When Ti₄MoCo₃ in P4/mmm is calculated with r²SCAN (remark: the magnetic order is undecided), the magnetic moment is 0.26 μB per atom.

We ran r²SCAN on Hf₃Cu₄Ge₂ in P6̄2m and found that its magnetic moment is 0.00 μB per atom.

We ran r²SCAN on Pt2MnSi in Pmmm and found that its magnetic moment is 0.00 μB per atom.

When Sc₄TaRu₅ in R3̄m is calculated with r²SCAN, the magnetic moment is 0.00 μB per atom.

We ran r2SCAN+rVV10 on uzonite (tetraarsenic pentasulfide) and found that its magnetic moment is 0.00 μB per atom.

When Cd4Se3S in R3m is calculated with r²SCAN, the magnetic moment is 0.00 μB per atom.

We ran r²SCAN on AgZnMn₄Se₈ in F4̄3m and found that its magnetic moment is 1.07 μB per atom.

When ZrNbGa in I4/mmm is calculated with r²SCAN, the magnetic moment is 0.00 μB per atom.

We ran r²SCAN on Sr2CoOsO6 in I4/m and found that its magnetic moment is 0.00 μB per atom.

We ran r2SCAN0 on yttrium fluoride in P3̄c1 and found that its magnetic moment is 0.00 μB per atom.

When SrRu₂O₆ in P3̄1m is calculated with r²SCAN, the magnetic moment is 0.00 μB per atom.

We ran r2SCAN+rVV10 on Ta₂NiAs in P2₁/m and found that its magnetic moment is 0.00 μB per atom.

When Ba₂SrTi₃O₉ in Cmm2 is calculated with r²SCAN, the magnetic moment is 0.00 μB per atom.

When oP10-iron tetraboride is calculated with r²SCAN (remark: the magnetic order is undecided), the magnetic moment is 0.04 μB per atom.

We ran r²SCAN on pentabismuth heptaoxide nitrate in P2₁/c and found that its magnetic moment is 0.00 μB per atom.

We ran r²SCAN on ordered Sr₀.₅Ca₀.₅TiGeO₅ in P2₁ and found that its magnetic moment is 0.00 μB per atom.

We ran r²SCAN on BaIn₂Te₂S₂ in Cccm and found that its magnetic moment is 0.00 μB per atom.

When La3SbN2 in Cmcm is calculated with r²SCAN, the magnetic moment is 0.00 μB per atom.

When CsCuO₂ in Cmcm is calculated with r2SCAN+U, the magnetic moment is 0.00 μB per atom.

When La₃BiS₆ in P2₁/m is calculated with r²SCAN, the magnetic moment is 0.00 μB per atom.

We ran r²SCAN on γ-trititanium pentoxide in C2/c and found that its magnetic moment is 0.25 μB per atom.

We ran r2SCAN0 on Bi₂Mg₄O₉ in P3̄c1 and found that its magnetic moment is 0.00 μB per atom.

We ran r²SCAN on Mg₂Co₅B₄ in Fmmm (remark: the magnetic order is undecided) and found that its magnetic moment is 0.07 μB per atom.

We ran r²SCAN on CuZnGaTe₃ in Cm and found that its magnetic moment is 0.00 μB per atom.